DFT results

ZrN(10-10) surface (No. 194), 11.1 Å slab; GGA-PBE; mean distance to the closest neighbouring atom: 2.253 angstrom; height difference between the highest and lowest nuclei in the film: 9.683 angstrom; shortest interatomic distance: 2.207 angstrom
SnSeS (Imma), (110) surface, 8.0 Å film; GGA-PBEsol; mean distance to the closest neighbouring atom: 2.557 angstrom; height difference between the highest and lowest nuclei in the film: 5.958 angstrom; shortest interatomic distance: 2.475 angstrom
CoPdNi(11-20) surface (No. 156), 3.9 Å slab; GGA-PBEsol; mean distance to the closest neighbouring atom: 2.371 angstrom; height difference between the highest and lowest nuclei in the film: 2.716 angstrom; shortest interatomic distance: 2.185 angstrom
Sn2GeTe2Se4, freestanding sheet; GGA-PBE; mean distance to the closest neighbouring atom: 2.724 angstrom; distance between the outermost atomic planes: 3.752 angstrom; lattice parameter a: 3.751 angstrom; lattice constant b: 20.55 angstrom; mean nearest-neighbour (NN) distance of selenium for a coordination number of 3: 2.695 angstrom; mean nearest-neighbour (NN) distance of tellurium for a coordination number of 3: 2.940 angstrom
NaLaO2(1 1 0) surface (No. 141), 6.8 Å slab; GGA-PBE; mean distance to the closest neighbouring atom: 2.249 angstrom; height difference between the highest and lowest nuclei in the film: 4.809 angstrom; shortest interatomic distance: 2.228 angstrom
Ga2AlP2Sb, (11-20)-oriented film, thickness ≈ 8 Å, indices referred to the ordered cell, As substituted for the outermost Sb; GGA-PBEsol; mean distance to the closest neighbouring atom: 2.381 angstrom; distance between the outermost atomic planes: 6.722 angstrom; distance from a substituent to the closest unsubstituted atom of the slab: 2.432 angstrom
YNbO4 (P2/c), (001) surface, 10.5 Å film; GGA-PBEsol; mean distance to the closest neighbouring atom: 1.940 angstrom; height difference between the highest and lowest nuclei in the film: 9.873 angstrom; shortest interatomic distance: 1.831 angstrom
Co2Cu(11-20) surface (No. 164), 4.9 Å slab; GGA-PBEsol; mean distance to the closest neighbouring atom: 2.349 angstrom; height difference between the highest and lowest nuclei in the film: 3.642 angstrom; shortest interatomic distance: 2.312 angstrom